{"compound": "BaHf₄O₁₂Sr₃", "space_group": "Amm2", "method": "SG4", "electron effective mass [electron masses]": 0.58}
{"compound": "Ca₂N₃Nb", "space_group": "C2/c", "system": "under biaxial strain of -3% in the (010) plane", "method": "PBEsol", "electron effective mass [electron masses]": 0.89}